Computed values

F4 Hg1 Pt1 (I4/mcm, tetragonal) | r2SCAN meta-GGA | enthalpy of formation: -1.37 eV/atom